DFT results

a free-standing (101) film of 8 cation layers cut from polar orthorhombic (Pca21) ZrO2, polar axis c, with 1 × (F⁻ added on the positive face and H⁺ added on the negative face) per 37 Å² cell; r2SCAN+rVV10 (remark: not checked against measurements); mean nearest-neighbor cation–anion distance in cation layer 7 from the polarization's positive face: 2.140 Å; mean nearest-neighbor cation–anion distance in cation layer 8 from the polarization's positive face: 2.078 Å
free-standing HfO2 slab (parent phase: polar orthorhombic Pca21, orientation: (001), cation layers: 12), P along [001], double-sided H2O adsorption (2 per face) with 1 H⁺ removed at P+ and re-adsorbed at P−, all per 26 Å² cell; r2SCAN+rVV10 (remark: not checked against measurements); mean nearest-neighbor cation–anion distance in cation layer 7 from the polarization's positive face: 2.132 Å; mean nearest-neighbor cation–anion distance in cation layer 8 from the polarization's positive face: 2.132 Å; mean nearest-neighbor cation–anion distance in cation layer 9 from the polarization's positive face: 2.131 Å; mean nearest-neighbor cation–anion distance in cation layer 10 from the polarization's positive face: 2.131 Å; mean nearest-neighbor cation–anion distance in cation layer 11 from the polarization's positive face: 2.131 Å; mean nearest-neighbor cation–anion distance in cation layer 12 from the polarization's positive face: 2.128 Å
a free-standing (011) film of 8 cation layers cut from polar orthorhombic (Pca21) Hf0.5Zr0.5O2, polar axis c, Hf and Zr in alternate planes, 1×2 cell, with 3 × (F⁻ added on the positive face and O replaced by F on the negative face) per 75 Å² cell; r2SCAN+rVV10 (remark: not checked against measurements); mean nearest-neighbor cation–anion distance in cation layer 7 from the polarization's positive face: 2.132 Å; mean nearest-neighbor cation–anion distance in cation layer 8 from the polarization's positive face: 2.055 Å
β-Ga2O3(010) slab in vacuum (10 cation layers, bulk space group C2/m), indices for (a, b, c) = (12.2, 3.0, 5.8) Å, 3 HCl(ads) per 69 Å² on each side; r2SCAN+rVV10 (remark: not checked against measurements; sensitive to the arrangement of H); average nearest-neighbour bond length in cation plane 7 starting from the higher-vacuum-level face: 1.930 Å; average nearest-neighbour bond length in cation plane 8 starting from the higher-vacuum-level face: 1.930 Å; average nearest-neighbour bond length in cation plane 9 starting from the higher-vacuum-level face: 1.923 Å; average nearest-neighbour bond length in cation plane 10 starting from the higher-vacuum-level face: 1.966 Å
a free-standing (11-20) film of 16 cation layers cut from wurtzite (P63mc) GaN, bare; r2SCAN+rVV10 (remark: not checked against measurements); layer-averaged bond length for cation layer 7 (layer 1 outermost, both faces averaged): 1.948 Å; layer-averaged bond length for cation layer 8 (layer 1 outermost, both faces averaged): 1.948 Å